Calculations on Tl2LaSb4O12Cl (space group R-3) with r2SCAN+rVV10 yield an atomic volume of 16.4 Å³/atom.
With r2SCAN, we obtain for rhombohedral LaO4Y2 (space group R-3m) a density of 6.16 g/cm^3, an energy above the convex hull of competing phases of 104 meV atom⁻¹, an E_coh per atom of 6.90 eV atom⁻¹ and a DOS at the Fermi level of 0.23 per eV per atom.
Calculations on monoclinic Li2NaNbO12Si4 (space group P21) with r2SCAN yield a net magnetization of 0.00 Bohr magnetons per atom.
With r2SCAN, we obtain for rhombohedral IrNaO3 (space group R-3) a shear modulus G of 36 GPa and a Young's modulus of 95 GPa.